Within DFT (r2SCAN), an O atom (bonded to 1 In and 2 Ga; 3.84 Å from the defect) at an O vacancy holding one H (charge +1; as H on metal; the missing O was bonded to 1 In and 3 Zn; nearest metals Zn at 1.9 Å, Zn at 1.9 Å, Zn at 2.3 Å, In at 2.4 Å and Ga at 3.6 Å) in amorphous InGaZnO4 (cooled at 270 K/ps) (remark: such values missed their lab check; a learned potential made the glass) is found to have a quadrupole coupling C_Q of ¹⁷O of 5.36 MHz and a field-gradient asymmetry η of 0.82.